Simulation summary

* Cd2SeTe [Pmmn]: rev-vdW-DF2 DOS near E<sub>F</sub> (about ±0.2 eV) 0.354 states/eV per atom
* LaCrC<sub>2</sub> [Amm2], at a pressure of 2 GPa: OFR2 DOS near E<sub>F</sub> (about ±0.2 eV) 0.358 states/eV per atom, Fermi-surface average of v<sub>F</sub> 3.270 10⁵ m/s, degree of spin polarisation around E<sub>F</sub> 25.89 %, largest single-site spin moment (m<sub>max</sub>) 1.833 μ_B
* Pd<sub>5</sub>SnPb [P4/mmm], cell parameters taken from Pd<sub>5</sub>SnGe: DFT (PBEsol) DOS near E<sub>F</sub> (about ±0.2 eV) 0.182 states/eV per atom
* Ba2Cu2PSbF2 [P4mm]: DFT (PBEsol) DOS near E<sub>F</sub> (about ±0.2 eV) 0.346 states/eV per atom
* WRuCo [P63/mmc]: DFT-LDA DOS near E<sub>F</sub> (about ±0.2 eV) 0.570 states/eV per atom
* Co<sub>3</sub>AgAl<sub>4</sub> [P3m1], cell parameters taken from Co<sub>3</sub>CuAl<sub>4</sub>: PBEsol+SOC DOS near E<sub>F</sub> (about ±0.2 eV) 0.830 states/eV per atom, largest single-site spin moment (m<sub>max</sub>) 1.316 μ_B, max. abs. orbital moment on a single atom 0.072 μ_B
* Pt<sub>5</sub>Ag<sub>3</sub> [Amm2], biaxially strained by -1% in the (001) plane: r2SCAN meta-GGA DOS near E<sub>F</sub> (about ±0.2 eV) 0.745 states/eV per atom, E<sub>strained</sub> − E<sub>unstrained</sub> 2.866 meV/atom, avg. in-plane stress (+ = tension) -2.839 GPa
* LaCuPb [P63mc], +1.5% biaxial strain in the (10-10) plane: HSE06 hybrid DFT DOS near E<sub>F</sub> (about ±0.2 eV) 0.147 states/eV per atom, E<sub>strained</sub> − E<sub>unstrained</sub> 3.933 meV/atom, avg. in-plane stress (+ = tension) 1.613 GPa
* MoN [Pnma], -2.4% [001] uniaxial strain: DFT-LDA DOS near E<sub>F</sub> (about ±0.2 eV) 0.404 states/eV per atom
* CoNi<sub>2</sub>In [I-4m2]: r²SCAN+rVV10 DOS near E<sub>F</sub> (about ±0.2 eV) 1.237 states/eV per atom, Fermi-surface average of v<sub>F</sub> 1.920 10⁵ m/s, degree of spin polarisation around E<sub>F</sub> -72.06 %, largest single-site spin moment (m<sub>max</sub>) 1.753 μ_B
* Mo<sub>3</sub>Al<sub>4</sub> [I4/mmm]: AM05 DOS near E<sub>F</sub> (about ±0.2 eV) 0.699 states/eV per atom
* TaTiVMo<sub>5</sub> [I4mm]: optPBE-vdW DOS near E<sub>F</sub> (about ±0.2 eV) 0.702 states/eV per atom
* V3Hf3GeSi2 [P-62m]: r2SCAN meta-GGA DOS near E<sub>F</sub> (about ±0.2 eV) 0.615 states/eV per atom
* Rh<sub>3</sub>Al [Pmmn]: DFT (PBEsol) DOS near E<sub>F</sub> (about ±0.2 eV) 0.878 states/eV per atom
* CoPd<sub>3</sub> [R-3m], at a pressure of 10 GPa: r2SCAN meta-GGA DOS near E<sub>F</sub> (about ±0.2 eV) 0.825 states/eV per atom, Fermi-surface average of v<sub>F</sub> 4.315 10⁵ m/s, degree of spin polarisation around E<sub>F</sub> -58.10 %, largest single-site spin moment (m<sub>max</sub>) 2.208 μ_B, atomic orbital magnetic moment (most magnetic element) 0.111 μ_B [expt.: CoPd3 (phase not stated) at ambient pressure: ordered moment = 1.92 μB (for Co, neutron diffraction)]
* CoTi<sub>2</sub>S<sub>4</sub> [C2/m], at a pressure of 6 GPa: r2SCAN meta-GGA DOS near E<sub>F</sub> (about ±0.2 eV) 0.552 states/eV per atom